Computed values

1. K2PtCl6 (100) contacted by HgIn (01-12): r2SCAN+rVV10 with HSE06 band edges (remark: this method failed a lab check: a barrier's change between two metals on one substrate) Schottky barrier height for electrons 0.57 eV, Schottky barrier height for holes 2.35 eV